Simulation summary

Formula, Space group, System, Theory, Remark, Result
diamond cubic elemental silicon, Fd3̄m, "defect pair of Zn on a lattice site and interstitial O, charge -1, spin 1/2, about Cs symmetry, nucleus: Si with 4 Si at 2.36 to 2.37 Å, 3.87 Å from the atom with the most spin, mean of 2 alike", DD-PBE0 on HSE06 geometries, -, atomic spin population (Voronoi partitioning) 0.027 electrons
monoclinic hafnium(IV) oxide, P2₁/c, "interstitial Ru, charge +1, spin 1/2, about Ci symmetry, nucleus: Hf with 7 O at 2.03 to 2.28 Å, 3.3 Å from the atom with the most spin, mean of 2 alike", HSE06, -, atomic spin population (Voronoi partitioning) 0.000 electrons
4H-carborundum, P6₃mc, "interstitial Co, 4H polytype, charge +1, spin 1, about C3v symmetry, nucleus: Co with 6 C at 2.12 to 2.29 Å and 6 Si at 2.12 to 2.53 Å, part of the defect and with the most spin", r2SCAN on HSE06 geometries, -, atomic spin population (Voronoi partitioning) 1.592 electrons
quartz (silicon(IV) oxide), P3₂21, "defect pair of C incorporated on the O sublattice and Sn incorporated on the Si sublattice, charge -1, spin 1/2, about C1 symmetry, nucleus: C with 1 Si at 1.78 Å and 1 Sn at 2.02 Å, part of the defect and with the most spin", r2SCAN on HSE06 geometries, -, atomic spin population (Voronoi partitioning) 0.827 electrons
beta-Si3N4, P63/m, "B on Si's site next to O on N's site, charge -1, spin 1/2, on the N site with 3 Si at a mean 1.74 Å, about C1 symmetry, nucleus: Si with 4 N at 1.72 to 1.76 Å, 3.1 Å from the atom with the most spin", HSE06, this charge is never the stable one, atomic spin population (Voronoi partitioning) 0.025 electrons; net s-electron spin within the atom's projector augmented-wave sphere 0.009 electrons; p-projected spin magnetization within the atom's PAW sphere 0.010 electrons; d-orbital spin population in the atom's PAW sphere 0.002 electrons